Computed values

α-cristobalite SiO2(101) with 4.9 single silanols per nm², gain peak (mostly the symmetric O-C stretch of CH bonded to two O) in the infrared difference spectrum (after less before, reacting groups only, field normal to the surface, 20 cm-1 line width) of the step O-HfCl3* + HCOOH → O-HfCl2(O2CH)* + HCl (earlier: HfCl4 binds at O-H and loses Cl as HCl), 1.6 nm² cell
functional: r2SCAN+rVV10
remark: such values missed their lab check in r2SCAN+rVV10; the product may have lower forms
harmonic wavenumber: 1383 cm-1